Within PBE+D3(BJ), a neutral Te-on-Mo antisite in ZrMoS3Te [P3m1] (24-atom cell) (remark: doubtful: the average over energy may be far from the value at the Fermi level itself, and can even change the other way) is found to have a DOS within ~0.4 eV of E_F of 0.568 states/eV per atom.
A neutral Si-on-Cr antisite in B20 CrSi (32-atom cell) was studied in DFT-PBEsol, where its DOS within ~0.4 eV of E_F equals 0.919 states/eV per atom.
A sheet of WReMoS6 was studied in DFT-r2SCAN (remark: doubtful), where its DOS within ~0.4 eV of E_F equals 0.461 states/eV per atom.
Within BLYP, TiTaMo2 [Fm-3m] is found to have a DOS within ~0.4 eV of E_F of 1.053 states/eV per atom.
Within DFT-PBEsol, TiMoN2 [P-6m2] is found to have a DOS within ~0.4 eV of E_F of 0.507 states/eV per atom.
Within DFT (LDA), a neutral vacant Se site (site 1 of 4) in orthorhombic NbW3Se8 [Pmm2] (24-atom cell) is found to have a DOS within ~0.4 eV of E_F of 0.312 states/eV per atom.
A15 V3Sn was studied in DFT-r2SCAN (remark: doubtful), where its DOS within ~0.4 eV of E_F equals 1.092 states/eV per atom.
Ta substituting for Nb (next to 4 C and 1 N) in Nb2Cr2CN [P4mm] (1 in 8) was studied in DFT-PBEsol, where its DOS within ~0.4 eV of E_F equals 0.444 states/eV per atom.
Within DFT (LDA), a Bi dopant on a S site in hexagonal TaMoS2Se2 [P-6m2] (1 in 8) is found to have a DOS within ~0.4 eV of E_F of 0.319 states/eV per atom.
Within DFT-PBEsol, a neutral vacant Ge site (site 4 of 4) in trigonal ordered Sn0.125Si0.375Ge0.5 [P3m1] (32-atom cell) is found to have a DOS within ~0.4 eV of E_F of 0.194 states/eV per atom.
YNiC2 [Amm2] was studied in DFT-r2SCAN, where its DOS within ~0.4 eV of E_F equals 0.286 states/eV per atom.
Within DFT (LDA), the neutral N interstitial in α-Zr (36-atom cell) is found to have a DOS within ~0.4 eV of E_F of 1.075 states/eV per atom.